Within DFT (r2SCAN), orthorhombic N4 Sc3 Zr1 (space group Cmmm) is found to have a r.m.s. velocity on the Fermi surface of 8.62 10⁵ m/s, an a-axis plasma energy ħω_p of 5.13 eV, a plasma energy along the b direction of 4.92 eV and a ħω_p,c of 5.15 eV. Within DFT (r2SCAN), the (0 0 1) monoclinic Co1 Ge1 Ni1 Sb1 Zr2 surface (space group P2₁/m) is found to have a surface energy of 1.46 J/m². Within DFT (r2SCAN), AlHF2 (space group C2/c) is found to have a total magnetic moment per atom of 0.00 μB/atom. Within r²SCAN+rVV10, the (0 1 0) orthorhombic Al1 Sb1 Se1 Zn1 surface (space group Pmn2₁) is found to have a surface energy of 0.46 J/m². Within Meep, on r²SCAN+U with the gap of HSE06, orthorhombic O20 Ta2 Ti3 V4 W1 (space group Cmm2) is found to have an extinction ratio of the wire grid at 193 nm of 43.6 dB and a TM transmittance of the wire-grid polarizer at 193 nm of 27 %. cubic Pd1 Te3 (space group Im3̄m) was studied in r²SCAN+rVV10, where its total magnetic moment per atom equals 0.00 μB/atom. Within DFT (r2SCAN), cubic C1 Mg2 N7 Zr6 (space group Fm3̄m) is found to have a calculated band gap of 0.00 eV. tetragonal Cd1 Sn1 Te4 Tl2 (space group I4̄2m) was studied in hybrid DFT (HSE06), where its calculated band gap equals 1.00 eV. Within DFT (r2SCAN), orthorhombic Ge2 Pt3 (space group Pnma) is found to have a calculated band gap of 0.00 eV. trigonal Cu4 Ga9 Mn2 (space group P3̄m1) was studied in DFT (r2SCAN), where its total magnetic moment per atom equals 0.00 μB/atom. Within DFT (r2SCAN), the (213) surface of PtCu3Be4 (space group I4/mmm) is found to have a surface energy of 2.01 J/m². Within r²SCAN+rVV10, the (1 0 5) tetragonal Cu2 K1 Se2 surface (space group I4/mmm) is found to have a surface energy of 0.46 J/m². trigonal As1 O12 Sb3 Tl2 (space group P312) was studied in r²SCAN+rVV10, where its formation energy from the elements equals -1.34 eV/atom. monoclinic ordered Sr₀.₅Ca₀.₅In₂SbAs (space group P2₁/m) was studied in HSE06+D3, where its calculated minimum direct energy gap equals 0.68 eV, its crystallographic density Dx equals 5.94 g/cm3 and its signed distance to the hull of all other phases (positive above) equals 43 meV/atom. Within DFT (r2SCAN), the (01-13) surface of Ag2RhIrS4 (space group P-3m1) is found to have a surface energy of 0.86 J/m². Within Boltzmann equation in PET-MAD, on a structure that the potential relaxed and DFT didn't, orthorhombic Cu1 O4 Pd3 (space group Cmmm) (temperature: 300) is found to have a mean LTC at room temperature (phonon Boltzmann equation, machine-learned force field) of 45.35 W/m-K, a lattice contribution to the thermal conductivity at room temperature, maximum over all directions (Boltzmann transport, machine-learnt potential) of 54.47 W/m-K, a phonon thermal conductivity κph in the direction where it is lowest, from the Boltzmann equation with an ML potential at room temperature of 36.34 W/m-K, a lattice thermal conductivity anisotropy ratio κ_max/κ_min at room temperature (BTE, machine-learned potential) of 1.50, a directionally averaged lattice thermal conductivity κL of the isotopically pure crystal at room temperature from the phonon BTE with an ML potential of 48.99 W/m-K and an avg. phonon linewidth/frequency (300 K, BTE, ML potential) of 0.60 %. PbSn3Se4 (space group Pm) (temperature: 900, bands: hse06, carriers: electrons, doping: 19) was studied in perturbation theory (r²SCAN), where its high-frequency dielectric constant used as input to AMSET equals 14.8. trigonal As1 Cd1 In3 Se4 (space group P3m1) was studied in r²SCAN+rVV10, where its formation energy from the elements equals -0.59 eV/atom. Within r²SCAN+rVV10, Cu2InSbS4 (space group Cmc21) is found to have a volume of 21.3 Å³/atom. cubic In2 Mo1 N4 (space group Fd3̄m) was studied in HSE06 with spin-orbit coupling where it matters, at 300 K, where its m*_DOS,h (HSE06) equals 1.23 m0. Within Boltzmann equation in the hybrid HSE06, trigonal N2 W1 Zn1 (space group P3m1) (temperature: 300, grain: 100) is found to have an orientationally averaged κph at room temperature from the BTE with HSE06 force constants of 25.98 W/m-K, a lattice thermal conductivity along the least conductive direction at room temperature (BTE, HSE06) of 10.82 W/m-K, a max/min LTC anisotropy at room temperature (DFT-HSE06 + BTE) of 3.10, an average phonon linewidth-to-frequency ratio at room temperature from the Boltzmann transport equation with HSE06 of 1.09 %, a proportion of lattice thermal conductivity due to interband phonon tunnelling at room temperature (Boltzmann transport, HSE06) of 0.80 % and a κl,avg (grain size 100 nm, 300 K, BTE/HSE06) of 15.95 W/m-K. Within vdW-DF-cx, rhombohedral ordered Zr₀.₅Ti₀.₅Cl (space group R3m) is found to have a crystallographic density Dx of 4.24 g/cm3, a signed distance to the hull of all other phases (positive above) of 51 meV/atom and a density of states at the Fermi energy of 0.27 per eV per atom. Within DFT (r2SCAN), Lu4Mo5Re3 (space group R-3m) is found to have a crystallographic density Dx of 12.97 g/cm3, a signed distance to the hull of all other phases (positive above) of 25 meV/atom, a cohesive energy per atom of 5.78 eV/atom and a density of states at the Fermi energy of 0.66 per eV per atom. Cs3RbAuCl3 (space group Pm-3m) (temperature: 600, bands: hse06, doping: 21) was studied in r²SCAN's bands fitted to HSE06's (with spin-orbit coupling), where its band gap (+) or band overlap (−) of the band structure used, in HSE06 with SOC equals 3.14 eV. cubic Ba1 F6 Ir1 Li1 (space group F4̄3m) was studied in hybrid DFT (HSE06), where its calculated band gap equals 4.62 eV. Within DFT (r2SCAN), Hf6TaN8 (space group Fm-3m) is found to have a total magnetic moment per atom of 0.00 μB/atom. Within DFT (r2SCAN), rhombohedral Nb3 O12 Pb1 Rb1 W1 (space group R3m) is found to have a total magnetic moment per atom of 0.00 μB/atom. Within DFT (r2SCAN), BaAgInTe2 (space group R3m) is found to have a crystallographic density Dx of 5.59 g/cm3, a signed distance to the hull of all other phases (positive above) of 115 meV/atom and a cohesive energy per atom of 3.30 eV/atom. NdCr(BO3)2 (space group R-3) was studied in DFT (r2SCAN) (remark: 4f moments left out), where its maximum on-site magnetic moment equals 2.45 Bohr magnetons, its magnetisation μ0M equals 0.00 T and its ferromagnetic stabilization energy relative to the lowest competing magnetic order equals -1 meV per magnetic atom. tetragonal ordered In₀.₅Al₀.₅P (space group I4̄2d) was studied in G0W0 with spin-orbit coupling, where its calculated band gap equals 2.55 eV. In the lab, In0.5Al0.5P (alloy, F-43m) shows a smallest direct gap of 2.61 eV (film, 6e+17 carriers per cm³, p-type cladding layer in laser structure, photoreflectance). the (2 1 0) cubic antiperovskite Ba₃SnO surface was studied in r²SCAN+rVV10, where its vacuum work function equals 2.42 eV. Within Boltzmann equation in the hybrid HSE06, with Ca's mass set to 112.4, orthorhombic Ca1 O11 V4 (space group Cmcm) (temperature: 300, mass of: Ca, mass: 112.4) is found to have a wave-like tunneling fraction of κL at room temperature from the HSE06 Boltzmann transport equation with one element's atomic mass altered of 26.00 %, a HSE06-BTE ratio of four-phonon to total scattering for heat-conducting modes at room temperature, with the mass of one atomic species altered of 33.0 %, a MFP above which phonons carry half of the heat at room temperature (HSE06 Boltzmann transport, mass of one element altered) of 2.5 nm, an a-axis phonon thermal conductivity κph at room temperature from HSE06 Boltzmann transport with one element's mass artificially changed of 3.35 W/m-K, a κph,b (300 K, HSE06 BTE, modified mass for one atomic species) of 0.60 W/m-K and a c-axis lattice thermal conductivity κl at room temperature from Boltzmann transport with the HSE06 hybrid functional and a modified mass for one element of 1.36 W/m-K.